{"formula": "antipolar orthorhombic (Pbca) ZrO2 with Pr on 18.8% of the cation sites and compensating vacancies on 4.69% of the O sites", "case": "stress-free, one quasi-random Zr26Pr6O61 cell", "xc": "r2SCAN+rVV10", "effective coordination number around Pr": 7.1, "mean bond distance of Pr to its bonded neighbours [Å]": 2.410, "effective coordination number around Zr": 6.5, "mean bond distance of Zr to its bonded neighbours [Å]": 2.144, "effective coordination number around O": 3.3, "mean bond distance of O to its bonded neighbours [Å]": 2.166}